Computed values

crystal & symmetry & system & experimental value & method & remark & result \\
\hline
bixbyite In$_{2}$O$_{3}$ & - & F at an interstitial site next to H at an interstitial site, charge +1, spin 1/2, about C1 symmetry, nucleus: In with 6 O at 2.08 to 2.27 Å, 2.27 Å from the atom with the most spin & - & r2SCAN on HSE06 geometries & the defect's images may have set the spin's place & quadrupolar coupling constant C$_{Q}$ of ¹¹⁵In 232 MHz; atomic spin population (Voronoi partitioning) -0.007 electrons \\
baddeleyite (ZrO$_{2}$) & - & Fe atom occupying a Zr lattice site, charge 0, spin 2, about C1 symmetry, nucleus: Zr with 7 O at 2.04 to 2.27 Å, 3.15 Å from the atom with the most spin & - & PBEsol on HSE06 geometries & the ground state is unsure & atomic spin population (Voronoi partitioning) 0.004 electrons \\
amorphous indium gallium zinc oxide with an atomic ratio of In:Ga:Zn = 4:2:3 & - & H atom (neighbours In at 1.87 Å (which has 5 O), In at 1.93 Å (5 O); nearest O at 2.35 and 2.52 Å) at interstitial H (charge -1; as H on metal; nearest metals In at 1.9 Å, In at 1.9 Å, Ga at 2.8 Å, Ga at 2.9 Å and In at 3.2 Å) & - & HSE06 on r2SCAN geometries & such values missed their lab check, which had only other elements; a learned potential made the glass; usually not the lowest form at this charge & NQCC C_Q for ²H 0.074 MHz; asymmetry parameter of the nuclear quadrupole interaction 0.04 \\
BC on δ-Ni$_{2}$Si(100), Ni-terminated, in the b < a < c axis setting & - & - & - & optB88-vdW//rev-vdW-DF2 & the same calculation in rev-vdW-DF2 missed its lab check & E$_{f}$ [BH$_{3}$(g)/CH$_{4}$(g)/H$_{2}$(g) reference] 1.55 eV \\
InP & - & Ga atom occupying an In lattice site, neutral defects, 1 × 10²⁰ cm⁻³, 300 K, RTA & - & PBEsol (partly with r2SCAN force constants) + T-matrix and Boltzmann transport & the same calculation in r2SCAN missed its lab check & ν at 50% cumulative κ$_{L}$ 1.3 THz; MFP at the 50% point of the phonon thermal conductivity accumulation function 530 nm \\
amorphous InGaZnO4 of low density (4.75 g/cm³) & - & O atom (bonded to 1 In, 1 Ga and 1 Zn at 1.83 to 2.12 Å), defect-free, quenched sample 1 & - & r2SCAN with semicore states & such values missed their lab check; a learned potential made the glass; the sign means little, as η is near 1 & C_Q(¹⁷O) -5.21 MHz \\
loss of F⁻ from gaseous MoF(NH$_{2}$)⁻ to give Mo(NH$_{2}$) & - & - & - & ωB97M-V//ωB97X-D3(BJ) & not checked against measurements; a ground state's spin is unsure; a structure keeps a stray imaginary mode & E$_{diss}$ at 0 K 3.07 eV \\
isolated neutral Lu–Pt atom pair & - & zero of energy at infinitely separated atoms, lowest electronic state obtained & - & scalar-relativistic Hartree-Fock & not checked against measurements; lacks spin-orbit coupling, which matters here & pair interaction energy at an interatomic distance of 1.8 Å 3.924 eV; pair interaction energy at an interatomic distance of 2 Å -0.261 eV \\
hydroxyl-terminated hexagonal La$_{2}$O$_{3}$(0001) with a surface OH density of 10.0 nm⁻² & - & surface O atom (bonded to H and 2 La, and to Mo of the adsorbate; donating an H bond to O; 0.3 Å below the adsorbate-free surface's top heavy atom) beside the adsorbed product of the step O-H* + MoO2Cl2 → O-MoO2Cl* + HCl, adsorbed at an areal density of 0.83/nm² & - & r2SCAN ΔSCF on r2SCAN+rVV10 geometries & its lab check passed, but had no case like this; one of several forms of this termination; the surface is metastable, as it has a lower form; the substrate's O line converged slowly; the product may have lower forms; a little less sure, as it converged slowly & O 1s binding energy shift relative to the substrate peak 3.20 eV; relaxation contribution to the O 1s chemical shift with respect to the substrate peak 1.06 eV \\
cubic Cu(111) surface & Fm-3m & 16.5 Å thick slab, relaxed (1×1) surface, cleaved between atomic layers 2.06 Å apart & work function 4.94 eV (fcc, single crystal, (111) face, photoemission) & r2SCAN & - & vacuum work function 4.85 eV \\
a-HfO$_{2}$ & - & reaction Hf-O + CH3OH → Hf-OCH3 + H-O of one molecule with one Hf-O bond, one site picked for a low TS, d(Hf–O) = 2.4 Å, CN(attacked Hf) = 6 O, CN(leaving O) = 4 Hf, ∠Hf–O–Hf = 88°, 122°, 132° to the bond & - & r2SCAN+rVV10 & a learned potential made the glass; other bonds change too & ZPE correction to the energy of the reactant complex (relative to the isolated molecule and pristine glass) 0.13 eV \\
gas-phase dissociation SeHPh → SePh + H & - & - & - & CCSD(T)//ωB97X-D3(BJ) & not checked against measurements & bond cleavage energy at 0 K 3.07 eV \\